Computed values

compound	symmetry	system	functional	remark	result
cubic SrTiO3	Pm-3m	Rh incorporated on the Sr sublattice (RhSr), 1 in 8	r²SCAN+rVV10	doubtful: the cell's symmetry or starting geometry may have kept it from a lower structure	total spin magnetic moment of the cell 3 μB; maximum atom-resolved spin moment 2.448 μB
(11-20)-oriented LaFeO3 surface	R-3c	10.9 Å film	hybrid DFT (HSE06)	-	maximum atom-resolved spin moment 4.085 μB
(11-20)-oriented CaLaNi4Ge2 surface	P-6m2	6.1 Å film	DFT-PBEsol	-	electron work function 3.7 eV
Ti3TaC2	R-3m	Ge incorporated on the C sublattice (GeC) (next to 6 Ti), 1 in 8	r²SCAN+SOC	doubtful: it includes the strain energy of another functional's geometry	substitutional energy 3.7 eV
Pt3Al	P4/mbm	Li incorporated on the Al sublattice (LiAl), 1 in 8	hybrid DFT (HSE06)	doubtful	substitutional energy 1.7 eV
WRuNi2	I-4m2	-	r²SCAN+rVV10	-	mean atomic volume 12 Å³/atom
BaMg2MnSe4	P2_1/m	neutral Mn vacancy defect (VMn), 32-atom cell, from the pure elements	DFT-PBEsol	-	E_f 1.0 eV
NbSe2ICl	P-1	neutral Cl vacancy defect (VCl), 30-atom cell, from the pure elements	HSE06+D3(BJ)	doubtful: it includes the strain energy of another functional's geometry	E_f 3.0 eV